Task: estimate the AM05 result for the (010) facet of TiPdSi₂ (Pmc2₁, orthorhombic) (9.5 Å film).
Answer: work function 4.50 eV

Q: What does GGA-PBEsol give for the (001) facet of Co₂AlBi (P2₁, monoclinic) (10.0 Å film)?
A: The work function is 3.95 eV.

Task: estimate the GGA-PBE result for the (010) facet of TiNbGe₄ (Amm2, orthorhombic) (3.7 Å film).
Answer: work function 4.51 eV

Q: What does GGA-PBEsol give for the (010) facet of LiNb₂O₅ (Pmmn, orthorhombic) (18.2 Å film)?
A: The work function is 3.36 eV.